When Ge₃Si₃N₈ in Pm (+0.75% equibiaxial strain in (100)) is calculated with BLYP, the calculated band gap is 3.3 eV.